## ferroelectric LiTaO3 in R3c, at 15 GPa
r²SCAN results
remark: without LO-TO splitting
maximum zone-center phonon frequency (no LO-TO splitting): 959 cm^-1

## Cu2 S3 in Fdd2
PBEsol results
remark: without LO-TO splitting
maximum zone-center phonon frequency (no LO-TO splitting): 340 cm^-1

## O8 Sc1 Si2 Ta1 in I-4
r²SCAN results
remark: without LO-TO splitting
maximum zone-center phonon frequency (no LO-TO splitting): 903 cm^-1

## Cd3 Mg1 S2 Se2 in R3m, +2% biaxial strain in the (0001) plane, other dimensions held
PBEsol results
remark: without LO-TO splitting
maximum zone-center phonon frequency (no LO-TO splitting): 281 cm^-1

## Ga2AlAs3 in C2221
LDA results
remark: without LO-TO splitting
maximum zone-center phonon frequency (no LO-TO splitting): 368 cm^-1

## Al2 In3 P4 Sb1 in R3m, +4.5% biaxial strain in the (0001) plane, other dimensions held
PET-OMAD-S (machine-learned potential) results
remark: without LO-TO splitting
maximum zone-center phonon frequency (no LO-TO splitting): 406 cm^-1

## Ga2 K1 Na1 Si2 in P4mm
PET-OMat-S (machine-learned potential) results
remark: without LO-TO splitting
maximum zone-center phonon frequency (no LO-TO splitting): 260 cm^-1

## H1 Rb1 Sn1 in P2_1/m, on the lattice of KSnH
r²SCAN results
remark: without LO-TO splitting
maximum zone-center phonon frequency (no LO-TO splitting): 1568 cm^-1

## Cs3Au2Br in Immm
HSE06 results
remark: without LO-TO splitting
maximum zone-center phonon frequency (no LO-TO splitting): 68 cm^-1

## Ta1 Ti1 W2 in F-43m
PBEsol results
remark: without LO-TO splitting
maximum zone-center phonon frequency (no LO-TO splitting): 266 cm^-1

## Fr1 Sc1 Se2 in P6_3/mmc
r2SCAN+D3(BJ) results
remark: without LO-TO splitting
maximum zone-center phonon frequency (no LO-TO splitting): 289 cm^-1

## MoW3Se8 in P-6m2
rVV10 results
remark: without LO-TO splitting
maximum zone-center phonon frequency (no LO-TO splitting): 310 cm^-1

## Cs2CaMg2S4 in C2/m
r²SCAN results
remark: without LO-TO splitting
maximum zone-center phonon frequency (no LO-TO splitting): 396 cm^-1

## Bi2O2S (bismuth oxysulphide) in P-3m1
AM05 results
remark: without LO-TO splitting
maximum zone-center phonon frequency (no LO-TO splitting): 384 cm^-1

## ZrMo2O8 in C2/m
r2SCAN+D3(BJ) results
remark: without LO-TO splitting
maximum zone-center phonon frequency (no LO-TO splitting): 998 cm^-1

## Br1 Na1 O6 Ra2 in Fm-3m, -1.5% biaxial strain in the (001) plane, other dimensions held
PBEsol results
remark: without LO-TO splitting
maximum zone-center phonon frequency (no LO-TO splitting): 641 cm^-1

## Ge2 Hf1 Ta2 Zr1 in I4mm, +1% uniaxial strain along [110]
PBEsol results
remark: without LO-TO splitting
maximum zone-center phonon frequency (no LO-TO splitting): 242 cm^-1

## InGa3P3Sb in Pm
PBEsol results
remark: without LO-TO splitting
maximum zone-center phonon frequency (no LO-TO splitting): 343 cm^-1

## Al1 Au1 Ba2 in Amm2
PBEsol results
remark: without LO-TO splitting
maximum zone-center phonon frequency (no LO-TO splitting): 274 cm^-1

## As2 Rh2 Sr1 in I4/mmm, +3.6% uniaxial strain along [001]
rev-vdW-DF2 results
remark: without LO-TO splitting
maximum zone-center phonon frequency (no LO-TO splitting): 244 cm^-1

## B1 Ga1 P2 in P-4m2
PET-OMAD-S (machine-learned potential) results
remark: without LO-TO splitting
maximum zone-center phonon frequency (no LO-TO splitting): 661 cm^-1

## Al3As2Sb in I-4m2, at 2 GPa
r²SCAN results
remark: without LO-TO splitting
maximum zone-center phonon frequency (no LO-TO splitting): 385 cm^-1

## SnSi3 in Imm2
CHGNet 0.3.0 (machine-learned potential) results
remark: without LO-TO splitting
maximum zone-center phonon frequency (no LO-TO splitting): 359 cm^-1

## Au1 Cu2 In1 Sn2 in P-4m2
HISS results
remark: without LO-TO splitting
maximum zone-center phonon frequency (no LO-TO splitting): 184 cm^-1